Computed values

Crystal  Case  Method  Remark  lg(k/s⁻¹) for surmounting the energy barrier from the path's initial geometry at 25 °C  lg(k/s⁻¹) for surmounting the energy barrier from the path's initial geometry at 250 °C  lg(k/s⁻¹) for surmounting the energy barrier from the path's initial geometry at 600 °C
α-cristobalite SiO2(101) surface with a coverage of 4.9 F/nm²  etch step (*O)SiF3 + HF(g) + NH3(g) → *OH + NH3(g) + SiF4(g) (HF breaking the last Si-O back bond, with NH3 as the proton's relay; once the site has reacted with 2 HF), cell area 1.63 nm²  transition-state theory on RPBE//r2SCAN+rVV10  r2SCAN+rVV10 missed its lab check on barriers; a barrierless path may exist; a higher saddle may lie on the way; the saddle covers only a later part of the step  6.4  9.2  10.7